the aqueous cleavage of the Si-O bond of Si(NH2)3-OSiH3 (a cluster model of silicon oxynitride) by HF with HCl, 3 further explicit waters, etchant at 1 mol/L, its parts already together, associative path / ωB97M-V/C-PCM//B3LYP-D4 (remark: this method missed its lab check) / Gibbs free energy of the reactant complex relative to the separated reactants at 25 °C -44.4 kJ/mol / Gibbs energy of activation Δ‡G for TS1 measured from the isolated reactants (formation of the Si-F bond, 25 °C) -13.4 kJ/mol / relative free energy ΔG of the adduct IM1 at 25 °C (separated reactants taken as zero) -115.4 kJ/mol / free energy of the second transition state (formation of the Si–O bond) relative to the isolated reactants at 25 °C -76.6 kJ/mol / G(INT2, adduct) − G(separated reactants) at 25 °C -93.5 kJ/mol / ΔG(separated reactants → adduct IM3) at 25 °C -82.3 kJ/mol
GeH(SiH3)2-SiH3 + ClO⁻ reaction in aqueous solution (Ge–Si bond oxidation, SiGe cluster model), reactants plus 3 explicit H2O, etchant conc. 1 M, multistep oxidative route / r2SCAN-D4/SMD//B3LYP-D4 (remark: this method missed its lab check) / Gibbs free energy of the reactant complex relative to the separated reactants at 25 °C 37.7 kJ/mol / Gibbs energy of activation Δ‡G for TS1 measured from the isolated reactants (formation of the Si-O bond, 25 °C) 39.8 kJ/mol / free energy ΔG_int at 25 °C of the reaction intermediate prior to bond scission relative to the free reactants 31.8 kJ/mol / Gibbs energy of the second transition state relative to the separated reactants (Ge-O forms, Ge-Si breaks and O-Cl breaks, 25 °C) 27.1 kJ/mol / ΔG(separated reactants → product complex) at 25 °C -357.6 kJ/mol
GeH(GeH3)(OH)-GeH3 germanium cluster model with its Ge-Ge bond oxidized by peroxyacetic acid and HF in aqueous solution, 3 more explicit waters, c(etchant) = 1 mol/L, etchant preassembled, oxidation in multiple steps / r2SCAN-D4/SMD//B3LYP-D4 (remark: this method missed its lab check) / Gibbs free energy of the reactant complex relative to the separated reactants at 25 °C 17.2 kJ/mol / relative Gibbs energy of the intermediate adduct (25 °C, separated reactants taken as zero) 28.0 kJ/mol / Gibbs free energy of TS2 relative to separated reactants (formation of 2 Ge–O bonds, Ge–Ge and O–O cleavage, 25 °C) 59.0 kJ/mol / ΔG(separated reactants → product complex) at 25 °C -351.7 kJ/mol
aqueous cleavage of the Si-C bond of SiF3-CH2SiH3 (a cluster model of SiC or SiCO) by water (helped by ethylenediamine), 3 additional explicit water molecules, 1 M etchant, associative mechanism / PBE0-D3(BJ)/SMD//B3LYP-D4 (remark: this method missed its lab check) / Gibbs free energy of the reactant complex relative to the separated reactants at 25 °C 27.2 kJ/mol / G_rel of the Si–O bond-forming, H-transfer transition state TS1 (25 °C, zero at separated reactants) 34.0 kJ/mol / relative free energy ΔG of the adduct IM1 at 25 °C (separated reactants taken as zero) -26.6 kJ/mol / ΔG(separated reactants → TS2) for Si–O bond formation with transfer of H at 25 °C 21.2 kJ/mol / G(INT2, adduct) − G(separated reactants) at 25 °C 11.4 kJ/mol / Gibbs energy of the third transition state relative to the separated reactants (Si-C breaking and H transfer, 25 °C) 106.7 kJ/mol
Ge–Ge bond cleavage by water in the Ge cluster model GeH2(GeH3)-GeH3 in the aqueous phase, 4 additional explicit water molecules, pure water, direct pathway without an adduct / ωB97M-V/SMD//B3LYP-D4 (remark: this method missed its lab check) / Gibbs free energy of the reactant complex relative to the separated reactants at 25 °C 21.8 kJ/mol / first-TS Gibbs energy measured from the separated reactants, Ge-O forms, Ge-Ge breaks and 2 H transfers, 25 °C 171.7 kJ/mol / Gibbs free energy change from the separated reactants to the bond-cleaved intermediate bearing a new group on the central atom at 25 °C 166.9 kJ/mol / ΔG(separated reactants → product complex) at 25 °C 41.1 kJ/mol
the aqueous cleavage of the Hf-N bond of Hf(OH)3-NH2 (a cluster model of the oxidised surface of a nitride of Hf) by OH⁻, 3 further explicit waters, etchant at 1 mol/L, hydrolysis / ωB97M-V/SMD//B3LYP-D4 (remark: this method missed its lab check; includes the metal's uptake of water; the metal may hold too few waters) / Gibbs free energy of the reactant complex relative to the separated reactants at 25 °C -149.6 kJ/mol / Gibbs free energy of activation for Hf–N bond cleavage at 25 °C relative to the separated reactants -102.6 kJ/mol / ΔG(separated reactants → product complex) at 25 °C -135.1 kJ/mol
aqueous Si-N scission with H3PO4 as the etching species (SiF3-NHSi(CH3)3 cluster for SiCN), 3 additional explicit water molecules, 1 M etchant, associative mechanism / r2SCAN-D4/SMD//B3LYP-D4 (remark: this method missed its lab check) / Gibbs free energy of the reactant complex relative to the separated reactants at 25 °C 28.0 kJ/mol / relative free energy ΔG of the adduct IM1 at 25 °C (separated reactants taken as zero) 9.6 kJ/mol / relative Gibbs energy of TS2 (hydrogen transfer, 25 °C, separated reactants as zero) 7.8 kJ/mol / G(INT2, adduct) − G(separated reactants) at 25 °C -19.0 kJ/mol / G(TS3, Si-O forming) − G(separated reactants) at 25 °C 3.6 kJ/mol / ΔG(separated reactants → adduct IM3) at 25 °C -39.7 kJ/mol
Si–Si oxidation reaction between the HO2⁻ anion and the SiH(SiH3)2–SiH3 molecular cluster model of silicon in water, no extra waters treated explicitly, 1 molar etchant, oxidation in multiple steps / r2SCAN-D4/SMD//B3LYP-D4 (remark: this method missed its lab check; with so few waters the separated reactants lie too high, so the etchant seems too reactive) / Gibbs free energy of the reactant complex relative to the separated reactants at 25 °C 21.3 kJ/mol / relative Gibbs energy of the intermediate adduct (25 °C, separated reactants taken as zero) -16.3 kJ/mol / G(TS2) − G(separated reactants) at 25 °C (TS2: Si–O formation, Si–Si and O–O cleavage) -16.1 kJ/mol / ΔG(separated reactants → product complex) at 25 °C -499.0 kJ/mol
aqueous-phase H2O2 oxidation of the Si(SiH3)(OH)2-SiH3 cluster model of Si at its Si-Si bond, concerted (one-step) oxidation with 1 M etchant and no further explicit water molecules / DLPNO-CCSD(T)/CBS//B3LYP-D4 plus ωB97M-V/SMD solvation (remark: this method missed its lab check) / Gibbs free energy of the reactant complex relative to the separated reactants at 25 °C 22.2 kJ/mol / ΔG‡ relative to separated reactants for 2 Si-O bonds forming, Si-Si bond breaking, O-O bond breaking and H transfer, 25 °C 114.0 kJ/mol / ΔG(separated reactants → product complex) at 25 °C -547.3 kJ/mol
the aqueous cleavage of the Si-O bond of SiF3-OSn(OH)3 (a cluster model of a silicate of Sn) by HF2⁻, 3 further explicit waters, etchant at 1 mol/L, associative path / LC-ωPBE-D3(BJ)/SMD//B3LYP-D4 (remark: this method missed its lab check; includes the metal's uptake of water; the metal may hold too few waters; forms with a further bridge, which can be much lower, were left out) / Gibbs free energy of the reactant complex relative to the separated reactants at 25 °C -46.9 kJ/mol / G_rel of the 1st TS (Si–F formation with 2-fold H transfer, 25 °C, separated reactants as reference) -29.6 kJ/mol / relative free energy ΔG of the adduct IM1 at 25 °C (separated reactants taken as zero) -53.6 kJ/mol / Gibbs energy ΔG at 25 °C of transition state 2 (2 hydrogen transfers) referenced to infinitely separated reactants -33.5 kJ/mol / G(INT2, adduct) − G(separated reactants) at 25 °C -49.5 kJ/mol / G_rel of TS3 (Si–O formation + H transfer, 25 °C, zero at isolated reactants) -28.3 kJ/mol
aqueous Si-Ge scission with F⁻ as the etching species (Si(GeH3)(SiH3)(OH)-GeH3 cluster for SiGe), 3 additional explicit water molecules, 1 M etchant, associative mechanism / LC-ωPBE-D3(BJ)/SMD//B3LYP-D4 (remark: this method missed its lab check) / Gibbs free energy of the reactant complex relative to the separated reactants at 25 °C 23.6 kJ/mol / relative free energy ΔG of the adduct IM1 at 25 °C (separated reactants taken as zero) 44.3 kJ/mol / Gibbs free energy change at 25 °C from the separated reactants to the second intermediate, with the bond broken and a new group bonded to the central atom 60.7 kJ/mol / ΔG‡ for H transfer via TS3 measured from the separated reactants at 25 °C 61.9 kJ/mol / ΔG(separated reactants → product complex) at 25 °C -26.1 kJ/mol
aqueous Si-Si cleavage reaction between HF and the SiF3-SiH2F cluster model of silicon, 3 additional explicit water molecules, 1 M etchant, associative mechanism / r2SCAN-D4/SMD//B3LYP-D4 (remark: this method missed its lab check) / Gibbs free energy of the reactant complex relative to the separated reactants at 25 °C 9.3 kJ/mol / Gibbs energy of the first transition state relative to the separated reactants (Si-F forms, Si-O forms and H transfer, 25 °C) 29.7 kJ/mol / relative Gibbs energy of the intermediate adduct (25 °C, separated reactants taken as zero) 15.5 kJ/mol / ΔG(TS2) vs. separated reactants (Si-Si breaks, H transfer, 25 °C) 81.5 kJ/mol / ΔG(separated reactants → product complex) at 25 °C -122.6 kJ/mol
aqueous cleavage of the Si-Si bond of SiH2(NH2)-SiH3 (a cluster model of silicon-rich nitride) by F⁻, 3 additional explicit water molecules, 1 M etchant, associative mechanism / ωB97M-V/C-PCM//B3LYP-D4 (remark: this method missed its lab check) / Gibbs free energy of the reactant complex relative to the separated reactants at 25 °C 35.2 kJ/mol / Gibbs energy of activation Δ‡G for TS1 measured from the isolated reactants (formation of the Si-F bond, 25 °C) 42.4 kJ/mol / relative free energy ΔG of the adduct IM1 at 25 °C (separated reactants taken as zero) 34.1 kJ/mol / relative Gibbs energy of TS2 (hydrogen transfer, 25 °C, separated reactants as zero) 47.8 kJ/mol / G(INT2, adduct) − G(separated reactants) at 25 °C 36.0 kJ/mol / G(TS3, Si-O forming) − G(separated reactants) at 25 °C 62.3 kJ/mol
the aqueous cleavage of the Si-C bond of Si(OH)-CH2 at a corner of the cage Si4(CH2)6, whose other corners bear H (a cluster model of SiC) by acid hydrolysis with H3O⁺, 3 further explicit waters, etchant at 1 mol/L, dissociative path / LC-ωPBE-D3(BJ)/SMD//B3LYP-D4 (remark: this method missed its lab check; probably too high, as the hydronium must stay beside the bond) / Gibbs free energy of the reactant complex relative to the separated reactants at 25 °C 28.3 kJ/mol / Gibbs energy of the first transition state relative to the separated reactants (Si-C breaks and 3 H transfers, 25 °C) 160.0 kJ/mol / ΔG(separated reactants → intermediate) for bond cleavage without replacement at 25 °C 79.2 kJ/mol / ΔG(separated reactants → product complex) at 25 °C -32.4 kJ/mol
the aqueous cleavage of the Si-Ge bond of SiH2(GeH3)-GeH3 (a cluster model of SiGe) by F⁻ with NH4⁺, 3 further explicit waters, etchant at 1 mol/L, its parts already together, associative path / ωB97M-V/SMD//B3LYP-D4 (remark: this method missed its lab check) / Gibbs free energy of the reactant complex relative to the separated reactants at 25 °C 27.0 kJ/mol / Gibbs energy of activation Δ‡G for TS1 measured from the isolated reactants (formation of the Si-F bond, 25 °C) 68.5 kJ/mol / relative free energy ΔG of the adduct IM1 at 25 °C (separated reactants taken as zero) 49.3 kJ/mol / Gibbs free energy change at 25 °C from the separated reactants to the second intermediate, with the bond broken and a new group bonded to the central atom 69.2 kJ/mol / free-energy change for forming the third intermediate (cleaved bond, new group at the reaction centre) from the separated reactants at 25 °C 69.9 kJ/mol / fourth transition-state free energy with respect to infinitely separated reactants (hydrogen transfer, 25 °C) 86.1 kJ/mol
Ge–Ge bond scission in Ge(GeH3)2(OH)-GeH3 (Ge cluster model) by aqueous HF2⁻ in the presence of NH4⁺, direct mechanism with no adduct intermediate, 3 additional explicit waters, preformed etchant complex at 1 mol/L / r2SCAN-D4/SMD//B3LYP-D4 (remark: this method missed its lab check) / Gibbs free energy of the reactant complex relative to the separated reactants at 25 °C 15.2 kJ/mol / Gibbs energy change ΔG at 25 °C on going from the separate reactants to the first transition state (in which Ge–F forms, Ge–Ge breaks and H is transferred) 126.1 kJ/mol / Gibbs free energy change from the separated reactants to the bond-cleaved intermediate bearing a new group on the central atom at 25 °C 112.2 kJ/mol / Gibbs energy ΔG at 25 °C of transition state 2 (2 hydrogen transfers) referenced to infinitely separated reactants 115.1 kJ/mol / ΔG(separated reactants → product complex) at 25 °C 15.8 kJ/mol
the aqueous cleavage of the Si-H bond of Si(SiH3)(OH)2-H (a cluster model of silicon) by HF2⁻ with NH4⁺, 3 further explicit waters, etchant at 1 mol/L, its parts already together, associative path / ωB97M-V/C-PCM//B3LYP-D4 (remark: this method missed its lab check) / Gibbs free energy of the reactant complex relative to the separated reactants at 25 °C 14.9 kJ/mol / Gibbs energy of activation Δ‡G for TS1 measured from the isolated reactants (formation of the Si-F bond, 25 °C) 51.6 kJ/mol / relative Gibbs energy of the intermediate adduct (25 °C, separated reactants taken as zero) 29.9 kJ/mol / ΔG(TS2) vs. separated reactants (Si-H breaks, 2 H transfers, 25 °C) 66.9 kJ/mol / ΔG(separated reactants → product complex) at 25 °C -85.1 kJ/mol
aqueous oxidation of the Si-H bond of SiH-H on an edge of a ten-atom cage cut from silicon and capped with H, as on a (100) face (a cluster model of silicon) by peracetic acid with HF, 3 more explicit waters, c(etchant) = 1 mol/L, etchant preassembled, oxidation in one step / LC-ωPBE-D3(BJ)/SMD//B3LYP-D4 (remark: this method missed its lab check) / Gibbs free energy of the reactant complex relative to the separated reactants at 25 °C 18.9 kJ/mol / activation free energy ΔG‡ with respect to the isolated reactants for Si–H/O–O cleavage and Si–O/H–O formation with 4 H transferred at 25 °C 150.2 kJ/mol / ΔG(separated reactants → product complex) at 25 °C -398.3 kJ/mol
the aqueous cleavage of the Sn-O bond of Sn(OH)3-OSn(OH)3 (a cluster model of SnO2) by HF, 6 further explicit waters, etchant at 1 mol/L, a path on which the metal first binds the new group / LC-ωPBE-D3(BJ)/SMD//B3LYP-D4 (remark: this method missed its lab check; includes the metal's uptake of water; the metal may hold too few waters; forms with a further bridge, which can be much lower, were left out) / Gibbs free energy of the reactant complex relative to the separated reactants at 25 °C -113.7 kJ/mol / G_rel of the 1st TS (Sn–F formation with 2-fold H transfer, 25 °C, separated reactants as reference) -70.8 kJ/mol / free energy of intermediate 1 (bond not yet cleaved, new ligand other than water bound to the metal) at 25 °C with respect to the separated reactants -138.7 kJ/mol / ΔG(IM2) relative to isolated reactants (bond unbroken, new metal-bound group other than H₂O, T = 25 °C) -84.8 kJ/mol / ΔG(separated reactants → product complex) at 25 °C -115.5 kJ/mol
aqueous-phase hydrolysis of the Si-O linkage by H3O⁺ in the Si(CH3)(OH)2-OSiH3 cluster representing a low-κ organosilicate dielectric, no extra explicit waters, [etchant] = 1 mol/L, by an associative mechanism / LC-ωPBE-D3(BJ)/SMD//B3LYP-D4 (remark: this method missed its lab check; with so few waters the separated reactants lie too high, so the etchant seems too reactive) / Gibbs free energy of the reactant complex relative to the separated reactants at 25 °C -11.8 kJ/mol / Gibbs energy of activation Δ‡G for TS1 measured from the isolated reactants (formation of the Si-O bond, 25 °C) 64.3 kJ/mol / relative Gibbs energy of the intermediate adduct (25 °C, separated reactants taken as zero) 51.0 kJ/mol / Gibbs free energy change ΔG on going from the separated reactants to the second TS (Si–O scission) at 25 °C 56.6 kJ/mol / ΔG(separated reactants → product complex) at 25 °C 20.5 kJ/mol
nucleophilic cleavage of the Si–O bond of SiF3–OZr(OH)3, a molecular model of zirconium silicate, by the F⁻ ion in water, 3 additional explicit water molecules, 1 M etchant, associative mechanism / ωB97M-V/C-PCM//B3LYP-D4 (remark: this method missed its lab check; includes the metal's uptake of water; the metal may hold too few waters; forms with a further bridge, which can be much lower, were left out) / Gibbs free energy of the reactant complex relative to the separated reactants at 25 °C -62.3 kJ/mol / Gibbs energy of activation Δ‡G for TS1 measured from the isolated reactants (formation of the Si-F bond, 25 °C) -60.8 kJ/mol / relative free energy ΔG of the adduct IM1 at 25 °C (separated reactants taken as zero) -81.5 kJ/mol / Gibbs energy ΔG at 25 °C of transition state 2 (2 hydrogen transfers) referenced to infinitely separated reactants -41.7 kJ/mol / G(INT2, adduct) − G(separated reactants) at 25 °C -61.6 kJ/mol / G_rel of TS3 (Si–O formation + H transfer, 25 °C, zero at isolated reactants) -39.5 kJ/mol
aqueous Mo-O scission with F⁻ as the etching species (MoO2(OH)-OMoO2OH cluster for MoO3), 1 further explicit water, 1 mol/L etchant, metal-first pathway (the new group binds the metal first) / ωB97M-V/C-PCM//B3LYP-D4 (remark: this method missed its lab check; includes the metal's uptake of water; the metal may hold too few waters; with so few waters the separated reactants lie too high, so the etchant seems too reactive; forms with a further bridge, which can be much lower, were left out) / Gibbs free energy of the reactant complex relative to the separated reactants at 25 °C -76.3 kJ/mol / G_rel of the Mo–F bond-forming, H-transfer transition state TS1 (25 °C, zero at separated reactants) -70.8 kJ/mol / Gibbs energy with respect to the infinitely separated reactants of the intermediate with the bond intact and a new group other than water coordinated to the metal at 25 °C -109.6 kJ/mol / ΔG‡ of TS2 (Mo–O scission with 2 H transfers, 25 °C) measured from the separated reactants -67.2 kJ/mol / ΔG(separated reactants → product complex) at 25 °C -79.7 kJ/mol
H3PO4-induced B–O bond rupture in aqueous solution for the borosilicate glass model B(OH)2-OSi(OH)3, 4 additional explicit water molecules, 1 M etchant, associative mechanism / PBE0-D3(BJ)/SMD//B3LYP-D4 (remark: this method missed its lab check) / Gibbs free energy of the reactant complex relative to the separated reactants at 25 °C 7.8 kJ/mol / Gibbs energy of activation Δ‡G for TS1 measured from the isolated reactants (formation of the B-O bond, 25 °C) 34.3 kJ/mol / relative free energy ΔG of the adduct IM1 at 25 °C (separated reactants taken as zero) 23.2 kJ/mol / relative Gibbs energy of TS2 (hydrogen transfer, 25 °C, separated reactants as zero) 43.7 kJ/mol / G(INT2, adduct) − G(separated reactants) at 25 °C 41.9 kJ/mol / TS3 free energy vs. free reactants (B-O bond rupture, 25 °C) 51.6 kJ/mol
Ta-N cleavage by F⁻(aq) in TaO(OH)2-NHTaO(OH)2 (oxidized Ta nitride surface, cluster model), 1 M etchant, 3 more waters treated explicitly, bond from the metal to the incoming group forms first / ωB97M-V/SMD//B3LYP-D4 (remark: this method missed its lab check; includes the metal's uptake of water; the metal may hold too few waters; forms with a further bridge, which can be much lower, were left out) / Gibbs free energy of the reactant complex relative to the separated reactants at 25 °C -91.1 kJ/mol / Gibbs energy of activation Δ‡G for TS1 measured from the isolated reactants (formation of the Ta-F bond, 25 °C) -83.3 kJ/mol / Gibbs energy with respect to the infinitely separated reactants of the intermediate with the bond intact and a new group other than water coordinated to the metal at 25 °C -152.6 kJ/mol / Gibbs free energy change ΔG on going from the separated reactants to the second TS (Ta–N scission) at 25 °C -111.8 kJ/mol / ΔG(separated reactants → product complex) at 25 °C -185.9 kJ/mol